| Formula | System | Method | Remark | Result |
|---|---|---|---|---|
| (0001) face of ruthenium with 25% of its hcp hollows filled by oxygen in a 2×2 superstructure | O atom (bonded to C, and to Ru of the surface; one of 3 alike) of intact adsorbed W(CO)6, surface coverage 0.99 nm⁻² | RPBE ΔSCF on r2SCAN+rVV10 geometries | its lab check passed, but had no case like this; at best metastable, as a reacted form is lower | O 1s core-level binding energy relative to EF (calibrated against one experimental peak) 531.17 eV |
| underdense amorphous InGaZnO₄ of density 4.75 g/cm³ | In atom (with a share of the trapped electrons; neighbours O at 2.13, 2.15 and 2.16 Å; nearest metal Zn at 2.51 Å; 2.85 Å from the defect) at interstitial H (charge -1; as a hydroxyl; nearest metals Ga at 2.4 Å, In at 2.5 Å, Zn at 2.7 Å, In at 2.9 Å and In at 3.0 Å) | HSE06 on r2SCAN geometries | such values missed their lab check, which had only other elements; a learned potential made the glass; metals trap two of the electrons, and in HSE06 such forms are almost never as stable as charge +1; the sign means little, as η is near 1 | ¹¹⁵In C_Q 366 MHz; quadrupole asymmetry parameter η 0.90 |
| the gas-phase dissociation ScCl2(SH) → ScCl(SH) + Cl | - | PBE0-D3(BJ)//ωB97X-D3(BJ) | not checked against measurements | bond dissociation energy (BDE) at 0 K 5.15 eV |
| phosphorus-doped oxide (PSG) with 1 P per 8 Si (Si₃₂P₄O₇₄ cell) | reaction Si-O + NH3 → Si-NH2 + H-O of one molecule with one Si-O bond, at one 1.63 Å bond picked for a low transition state and for a low product, with the attacked Si bonded to 4 O, and the leaving O to 1 P and 1 Si at an angle of 155° to the bond | PBE0-D3(BJ) on r2SCAN+rVV10 geometries | not checked against measurements; the glass is a bond-switching model | encounter complex energy relative to the infinitely separated molecule and glass -0.72 eV |